Crystal  System  Functional  Result
the second intermediate in the aqueous cleavage of the Ge-O bond of Ge(OH)3-OGe(OH)3 (a cluster model of GeO2) by HF  2 further explicit waters, etchant at 1 mol/L, associative path; at this point: adduct  B3LYP-D4/C-PCM  length of the Ge–O bond to the leaving group 2.014 Å; Ge–F distance to the incoming group 1.837 Å; bond angle between the newly attached and departing groups 179 degrees
second transition state in the aqueous cleavage of the Ge-O bond of Ge(OH)F2-OSiH3 (a cluster model of SiGe's oxide) by HF  3 further explicit waters, etchant at 1 mol/L, associative path; at this point: Ge-O forms and H transfer  B3LYP-D4/C-PCM  length of the Ge–O bond to the leaving group 1.780 Å; magnitude of the imaginary wavenumber 82 cm^-1; forming Ge–O bond distance 2.973 Å; attack angle relative to the bond to the leaving group 173 degrees
intermediate formed during F⁻-induced Ge–O scission of the SiGe model cluster GeH(SiH3)2-OH in water  3 further explicit waters, etchant at 1 mol/L, associative path; at this point: adduct  B3LYP-D4/C-PCM  length of the Ge–O bond to the leaving group 1.922 Å; Ge–F distance to the incoming group 2.348 Å; bond angle between the newly attached and departing groups 175 degrees
first intermediate in the aqueous cleavage of the Ge-O bond of Ge(OH)-OGeOH (a cluster model of GeO) by acid hydrolysis with H3O⁺  3 further explicit waters, etchant at 1 mol/L, associative path; at this point: adduct  B3LYP-D4/C-PCM  length of the Ge–O bond to the leaving group 1.859 Å
TS3 (aqueous Ge–O cleavage by HF2⁻, Ge(OH)3-OGe(OH)3 cluster model of GeO2)  1 further explicit water, etchant at 1 mol/L, associative path; at this point: Ge-O breaks  B3LYP-D4/C-PCM  length of the Ge–O bond to the leaving group 2.722 Å; magnitude of the imaginary wavenumber 69 cm^-1
the intermediate in the aqueous cleavage of the Ge-O bond of Ge(OH)3-OSiH3 (a cluster model of SiGe's oxide) by acid hydrolysis with H3O⁺  no further explicit waters, etchant at 1 mol/L, associative path; at this point: adduct  B3LYP-D4/C-PCM  length of the Ge–O bond to the leaving group 2.040 Å
the second transition state in the aqueous cleavage of the Ge-O bond of Ge(OH)3-OSiH3 (a cluster model of SiGe's oxide) by H3PO4  4 further explicit waters, etchant at 1 mol/L, associative path; at this point: H transfer  B3LYP-D4/C-PCM  length of the Ge–O bond to the leaving group 2.044 Å; magnitude of the imaginary wavenumber 393 cm^-1
intermediate in the aqueous cleavage of the Ge-O bond of GeH(GeH3)2-OH (a cluster model of germanium) by acid hydrolysis with H3O⁺  3 further explicit waters, etchant at 1 mol/L, associative path; at this point: adduct  B3LYP-D4/C-PCM  length of the Ge–O bond to the leaving group 2.013 Å
intermediate of the gas-phase ligand exchange Rh(C2H4)2(acac) + GeH4 → RhH(C2H4)2 + GeH3OC(CH3)(CHC(CH3)(O))  singlet, whose only reacting bonds are the old Rh-O and the new Rh-H; acac: acetylacetonate  ωB97X-D3(BJ)  Ge-O bond distance (bond that forms during the reaction) 2.93 Å; Ge–O Mayer BO (bond made in the reaction) 0.00